We ran r2SCAN on a (100) slab of Mg₇Sn (#139) (11.2 Å thick film) and found that its mean distance to the nearest neighbour is 3.120 Å, its distance between the film's outermost nuclei is 9.123 Å and its shortest distance between two atoms is 3.048 Å.

We ran PBEsol on HfZrSn (#189) and found that its calculated band gap is 0.0 eV.

We ran r2SCAN on Cu2SiTe3 (Imm2) and found that its density of states within about 0.2 eV of the Fermi level is 0.114 states/eV per atom.

When AgCu2SbSe4 (I-42m) is calculated with r2SCAN+SOC, the density of states within about 0.4 eV of the Fermi level is 0.224 states/eV per atom.

We ran r2SCAN+SOC on B substituting for S in Bi3Te2S (P-3m1) (1 in 6) (remark: doubtful: it includes the strain energy of another functional's geometry) and found that its substitution energy is 4.2 eV.

We ran mBJ on Al2SeSTe (Cc) and found that its mean electron mass is 0.50 electron masses.

We ran HISS on a (010) slab of TlInF₃ (#12) (6.5 Å thick film) and found that its electron affinity is 2.9 eV.

When a (112̄0) slab of GaPbIO₆ (#149) (7.8 Å thick film) is calculated with HSE06, the surface energy is 1.0 J/m².

We ran HSE06 on a neutral F vacancy (site 3 of 3) in Cs₃YF₆ (#2) (30-atom simulation cell) (remark: doubtful: the result may have an error that comes from the set-up or the analysis) and found that its largest spin moment on one atom is 0.042 μB.

When substitutional Mn on the W site in WMo₂Al (#131) (substituted fraction x = 1/8) is calculated with PBEsol, the substitution energy is 0.2 eV.

We ran r2SCAN on substitutional Fe on the Ni site in 2H-BaNiO₃ (substituted fraction x = 1/6) (remark: doubtful: the run may have ended in a false, metastable or unconverged electronic or spin state) and found that its substitution energy is -1.1 eV.

We ran SG4 on a (010) slab of CsKC₂ (#62) (14.6 Å thick film) and found that its calculated band gap is 2.4 eV.